Calculated properties

A neutral C-on-Si antisite (site 1 of 6) in GeSi6C6Sn (Cm) (28-atom cell, from the pure elements) was studied in r2SCAN+SOC (remark: doubtful: it includes the strain energy of another functional's geometry), where its formation energy equals 4.9 eV.